Si at an Al site of the [11̄0] Σ3 (112) symmetric tilt grain boundary in ordered L1_2 Al₃Sc, one solute atom per 1.64 nm²
functional: RPBE
remark: not checked against measurements
minimum segregation energy over all sites, relative to a substitutional site in bulk Al₃Sc (negative if bound): -0.58 eV